r²SCAN molecular dynamics run on F/Si(100)-(2×1) (two F per dimer, one on each atom), one impact of a neutral 5 eV F atom, incident along the surface normal, aim point 0.1 Å from the topmost Si, trajectory 0.59 Å from F (1.5 Å above the top) and 0.10 Å from a top Si, T = 0 K (remark: not checked against measurements; one trajectory, not a mean) finished: relaxed depth of the retained F below the topmost host atom (negative if above) = -1.3 Å, number of the slab's bonds left broken between the atoms that remain, after relaxing = 1, newly formed bond count in the slab among the atoms that remain, after relaxation = 0.00